Computed values

When Hf2N2IBr (P21/m) is calculated with r2SCAN, the bulk modulus is 31 GPa.
We ran r2SCAN on As₂Hf₃ (Pnma) and found that its bulk modulus is 143 GPa.
When LaB2C (Pmma) is calculated with r2SCAN, the bulk modulus is 138 GPa.
When BaCl₂In₂O₆Sr₃ (P4̄2₁m) is calculated with r2SCAN+rVV10, the bulk modulus is 84 GPa.
We ran PBEsol on Pd₂Rh₄Ru (R3̄m) and found that its bulk modulus is 272 GPa.
We ran LDA on Ag₂Au₃K (Cmmm) and found that its bulk modulus is 97 GPa.
We ran r2SCAN on Al₂FeIr₂Ta (P3̄m1) and found that its bulk modulus is 226 GPa.
We ran r2SCAN+rVV10 on CsCd₂F₅·2H₂O (Immm) and found that its bulk modulus is 63 GPa.
We ran r2SCAN on Ir₂Na₂O₇ (I4₁md) and found that its bulk modulus is 144 GPa.
We ran r2SCAN on B₂ScW (Cmcm) and found that its bulk modulus is 195 GPa.
We ran r2SCAN on CoCu₂Ge (Pmmn) and found that its bulk modulus is 143 GPa.
When As₃B₄O₁₆Sb (I4̄) is calculated with r2SCAN, the bulk modulus is 53 GPa.